First-principles data

| Compound | Space group | Case | Theory | Remark | Result |
|---|---|---|---|---|---|
| baddeleyite (zirconia) | - | Mg substituting for Zr, charge 0, atom: Zr with 6 O at 2.06 to 2.23 Å, 3.7 Å from the defect | HSE06 ΔSCF on r2SCAN geometries | such values missed their lab check, which had only other elements | Zr 3d core-level shift relative to the perfect crystal 0.05 eV |
| α-quartz silica | P3₂21 | pair made of As substituting for Si and Zr substituting for Si, charge +1, atom: Zr with 4 O at 1.92 to 2.02 Å, part of the defect | r2SCAN ΔSCF | such values missed their lab check, which had only other elements | Zr 3d core-level shift with respect to Zr_Si in the 0 charge state 1.14 eV; initial-state contribution to the Zr 3d core-level shift relative to substitutional Zr on the Si site in charge state 0 1.20 eV; final-state contribution to the Zr 3d core-level shift relative to Zr on the Si site in charge state 0 -0.06 eV |
| amorphous Al₂O₃ capped with amorphous ZrO₂ | - | Zr atom (bonded to 5 O at 1.99 to 2.32 Å; 2.3 Å from the defect's centre; 2.0 Å into the amorphous ZrO2 from the interface) at an O vacancy (charge +2; 3.1 Å into the amorphous ZrO2 from the interface) in a stack | r2SCAN ΔSCF on HSE06 geometries | atoms' shifts narrowly missed their lab check; one small model of the interface; includes a wider rearrangement of the stack | Zr 3d binding energy shift relative to the average inside the defect-free amorphous ZrO₂ 0.91 eV |
| orthorhombic Hf0.5Zr0.5O2(100) on amorphous SiO2 | - | Zr atom (bonded to 7 O at 2.02 to 2.33 Å; 1.0 Å into the orthorhombic Hf0.5Zr0.5O2 from the interface) in a stack | r2SCAN ΔSCF on HSE06 geometries | atoms' shifts narrowly missed their lab check; one small model of the interface; the alloy is an ordered stand-in | Zr 3d XPS chemical shift referenced to the mean line in the interior of the orthorhombic Hf₀.₅Zr₀.₅O₂ 0.02 eV |